Computed values

At the r2SCAN+rVV10 level, a surface Ir atom (bonded to 9 Ir, and to F of the adsorbate; 1.3 Å below the adsorbate-free surface's top heavy atom) beside intact adsorbed hexafluorobutadiene on p(2×2)-O/Ir(111) (0.25 ML, fcc hollow) (coverage 0.98 × 10¹⁴ cm⁻²) (remark: at best metastable, as a reacted form is lower; a bond of the surface opens) shows a shortest bond length Ir-Ir of 2.62 Å, a longest bond length Ir-Ir of 2.78 Å and a bond length Ir-F (to the adsorbate) of 2.33 Å.